Computed values

Q: What does rev-vdW-DF2 give for tetragonal CHN (space group I4mm) (at 3 GPa)?
A: The electron effective mass is 1.22 mₑ.

Q: What does TASK give for C₇H₈Cl₂O₄ (space group C2) (remark: doubtful)?
A: The electron effective mass is 6.47 mₑ.

Task: estimate the HSE06 result for NaAgTlAlS4 (space group I-4).
Answer: electron effective mass 0.30 mₑ

Q: What does revTPSS give for Pb₄CdSe₅ (space group I4/mmm)?
A: The electron effective mass is 0.20 mₑ.

Q: What does r²SCAN give for InAl4As4Sb (space group I-4m2) (+2.4% biaxial strain in the (001) plane)?
A: The electron effective mass is 0.13 mₑ.

Task: estimate the MS-B86bl result for CdSc₂SnO₆ (space group R3).
Answer: electron effective mass 0.41 mₑ

Task: estimate the r²SCAN result for SrBi₂O₆ (space group P3̄1m) (at 5 GPa).
Answer: electron effective mass 0.40 mₑ

Q: What does r²SCAN give for Cs₂La₂TeSe₃ (space group P3m1)?
A: The electron effective mass is 0.61 mₑ.

Task: estimate the TASK result for C₆H₁₃ClN₂ (space group Cmc2₁) (at 2 GPa).
Answer: electron effective mass 1.32 mₑ

Task: estimate the mBJ result for Rb2LaReN4 (space group I-4) (on the lattice of K2LaReN4) (remark: doubtful).
Answer: electron effective mass 1.48 mₑ

Task: estimate the LDA result for ordered CdS₀.₈Te₀.₂ (space group I4̄).
Answer: electron effective mass 0.10 mₑ

Task: estimate the HSE06 result for Mg₃Zn₃S₄Se₂ (space group P3m1) (+1% uniaxial strain along [1-100]).
Answer: electron effective mass 0.21 mₑ

Q: What does TASK give for Al3SbO7 (space group R3m)?
A: The electron effective mass is 0.70 mₑ.

Q: What does r2SCAN+D3(BJ) give for SrPbTeO6 (space group P312)?
A: The electron effective mass is 0.44 mₑ.

Q: What does HSE06 give for InAl₅PAs₅ (space group P3m1)?
A: The electron effective mass is 0.42 mₑ.

Task: estimate the PBEsol result for ordered Zr₀.₇₅Ti₀.₂₅O₂ (space group P4̄3m) (-1.2% biaxial strain in the (001) plane) (remark: doubtful).
Answer: electron effective mass 2.01 mₑ

Q: What does LDA give for CdPb₄S₅ (space group I4/mmm) (on the lattice of CdPb4Se5)?
A: The electron effective mass is 0.26 mₑ.

Task: estimate the LDA result for AgGaTe₂ (space group I4̄2d) (remark: doubtful: the gap is so narrow that the bands may be inverted).
Answer: electron effective mass 0.03 mₑ

Task: estimate the MS1 result for MgAg₂SnS₄ (space group I4̄2m).
Answer: electron effective mass 0.20 mₑ

Q: What does rev-vdW-DF2 give for Hg₃GeO₄ (space group P1) (+0.75% biaxial strain in the (100) plane)?
A: The electron effective mass is 0.61 mₑ.

Q: What does HSE06 give for Mo₃Se₂S₂Te₂ (space group Cm)?
A: The electron effective mass is 0.62 mₑ.

Task: estimate the PBEsol result for Ba₃As₂S₈ (space group P3̄m1) (+1.5% biaxial strain in the (0001) plane, other dimensions held).
Answer: electron effective mass 0.37 mₑ

Q: What does r2SCAN+rVV10 give for MoSeTe (space group Cm) (-1.5% biaxial strain in the (100) plane, other dimensions held) (remark: doubtful)?
A: The electron effective mass is 0.52 mₑ.

Task: estimate the MS-PBEl result for C₄H₄I₂ (space group P1̄).
Answer: electron effective mass 1.83 mₑ